Formula & System & Functional & Remark & Formation energy relative to 0.75 perovskite SrTiO$_3$ + 0.25 perovskite SrZrO$_3$ [meV per formula unit] \\
\hline
perovskite-type SrTiO$_3$/SrZrO$_3$ superlattice with (001) interfaces & 3/1 cation-layer stacking, stress-free & HSE06 on r2SCAN+rVV10 geometries & not checked against measurements & 54.0 \\